With PBE+D3(BJ), we obtain for a neutral Al interstitial in InGaAlP3 (space group P3m1) (24-atom cell) (remark: doubtful) a net spin magnetic moment per cell of 0.000 μ_B and a maximum site-projected spin moment of 0.000 μ_B.

With DFT-PBE, we obtain for a Ge-for-P substitution in Ga<sub>3</sub>PAs<sub>2</sub> (space group P3m1) (under +0.5% of biaxial strain in the (0001) plane ({111} on the underlying cubic axes), 1 in 4) a unit-cell edge length a of 4.025 angstrom, a c-axis lattice parameter of 9.849 angstrom, a mean dopant-site bond length (CN = 4) of 2.460 angstrom and a relative change in mean atomic volume of 0.687 %.

With DFT-PBEsol, we obtain for Hf3CN2 (space group P2/m) a unit-cell edge length a of 5.551 angstrom, a length of lattice vector b of 3.206 angstrom and a c-axis lattice parameter of 7.839 angstrom.

Calculations on a Ga-for-C substitution in CSiO<sub>4</sub> (space group I4<sub>1</sub>md) (25% Ga) with DFT (LDA) yield a net spin magnetic moment per cell of 1 μ_B and a maximum site-projected spin moment of 0.306 μ_B.

With DFT-PBE, we obtain for rhenium (space group Cmcm) an electronic DOS in a window of about ±0.4 eV centered on the Fermi energy of 0.851 states/eV per atom.

Calculations on the (100) surface of Ti<sub>2</sub>PtPdSi<sub>2</sub> (space group Pmn2<sub>1</sub>) (5.7 Å film) with DFT-PBEsol (remark: doubtful: it includes the strain energy of another functional's geometry) yield a surface energy of 2.61 J m⁻².

Calculations on a sheet of BiSbSeTe<sub>2</sub> (space group Pm) (1 layer) with PBE+D3(BJ) yield an enthalpy of formation of -0.14 eV per atom.

In experiments on bulk C (diamond, Fd-3m), the smallest direct gap is 7.5 eV (approximate). Calculations on the (10-11) surface of carbon (space group R-3) (4.0 Å film, hydrogen-capped) with HSE06@PBE yield a calculated minimum direct band gap of 5.276 eV.